Computed values

Crystal & System & Functional & Remark & Barrier height from the separately adsorbed reactants [eV] \\
\hline
surface step RhCl(CO)2* + O* → RhCl(CO)* + CO2* on an Rh(211) slab carrying 7.5 preadsorbed O atoms per nm² & 1.07 nm² of surface per periodic cell & optB88-vdW//rev-vdW-DF2 & the same calculation in rev-vdW-DF2 missed its lab check on clean surfaces' barriers; the layer rearranges into a higher form than its reference, and a lower one may exist; the barrier may be too high, as the path starts above the reactants' lowest state; the barrier may be too low, as DFT didn't follow the whole path & 1.73 \\